Crystal	Symmetry	Case	Method	Remark	Result
In$_3$Al$_3$PAs$_5$	P3m1, #156	-	PBEsol	-	calculated widest gap near the Fermi level 0.434 eV; calculated gap between filled and empty levels 0.434 eV
Al2GaB3N3P3	P-62m	-	PBE+D3(BJ)	-	lattice constant a 5.495 Å; lattice constant c 6.575 Å
ZrTiS4	P-3m1	As substituting for S (next to 3 Ti), under +1% of biaxial strain in the (0001) plane, 25% As	PBE+D3(BJ)	-	lattice constant a 3.543 Å; lattice constant c 11.16 Å; mean distance from the doped site to its 3 nearest neighbours 2.633 Å; change in volume per atom -0.233 %
CoPdNi	I4mm, #107	(110) surface, 7.3 Å film	PBE	-	work function 4.57 eV
Cu2GaAlO4	P-3m1	(10-10) surface, 5.0 Å film	r2SCAN	-	ionization potential 4.97 eV
Ti$_2$NbN$_3$	Immm, #71	-	r2SCAN	-	calculated band gap 0.00 eV
MgNb$_2$O$_6$	P$\bar{4}$2$_1$m, #113	$\mathrm{Ir_{Nb}}$ center (site 1 of 2), 1 in 8	revPBE	doubtful: it includes the strain energy of another functional's geometry	substitution energy 7.62 eV
GeSb$_2$Se$_2$Te$_2$	-	neutral $\mathrm{Vac_{Se}}$ center (6-fold site) in a sheet, 28-atom cell	RPBE	doubtful	electron affinity 5.33 eV
h-GaTe	-	nanosheet, 4 layers	PBEsol+D3(BJ)	-	electron affinity 4.03 eV
ScTe$_2$Sb$_3$Se	R3m, #160	(11$\bar{2}$0) surface, 10.4 Å film	PBEsol	doubtful: it includes the strain energy of another functional's geometry	surface energy 0.30 J/m2
Ti$_2$TaAl$_3$	Pmmm, #47	(110) surface, 6.9 Å film	RPBE	-	density of states within about 0.2 eV of the Fermi level 0.989 states/eV per atom
TaNb5N6	P-62m	(10-10) surface, 4.4 Å film	PBE	-	surface energy 2.87 J/m2
YScInN$_3$	Imm2, #44	(010) surface, 7.1 Å film	PBE	-	ionization potential 3.89 eV
Sn4Ge3C	P-43m	-	PBEsol	-	volume 25.0 Å³/atom
ordered W$_{0.5}$Mo$_{0.5}$O$_3$	P4cc, #103	-	LDA	-	formation energy -2.39 eV/atom
In$_3$AlGaN$_2$As$_3$	Cm, #8	-	LAK	doubtful: it includes the strain energy of another functional's geometry	formation energy -0.31 eV/atom